Simulation summary

PBE0-D3(BJ) predicts that the gas-phase reaction TaCl4(SH) → TaCl4 + SH has a Ta-S bond distance to the departing ligand in the reactant complex of 2.363 Å, a total Wiberg-Mayer bond order to the leaving ligand of 1.12, a reciprocal of the compliance constant of the bond that breaks of 223 N/m, a Bader charge of the leaving ligand in the reactant of -0.39 e and an electronic dissociation energy to unrelaxed fragments of 350 kJ/mol. PBE0-D3(BJ) gives the gas-phase reaction TaCl5(SMe2) → TaCl5 + Me2S a Ta-S bond distance to the departing ligand in the reactant complex of 2.734 Å, a total Wiberg-Mayer bond order to the leaving ligand of 0.39, a reciprocal of the compliance constant of the bond that breaks of 69 N/m, a Bader charge of the leaving ligand in the reactant of 0.15 e and an electronic dissociation energy to unrelaxed fragments of 136 kJ/mol.